Calculated properties

| crystal | symmetry | functional | remark | ΔE relative to the Pm ordered structure (67% unlike pairs) [meV per atom] |
|---|---|---|---|---|
| InGa2NAsP | Cm | MS2 | doubtful: it includes the strain energy of another functional's geometry | 5.406 |